According to WC, monoclinic Ca2Pt2Ga in C2/m has an average DOS within approximately ±0.4 eV of the Fermi level of 0.429 states/eV per atom.
At the HSE06 level, tetragonal VRh3Ga2 in P4/mmm shows a B0 of 233 GPa.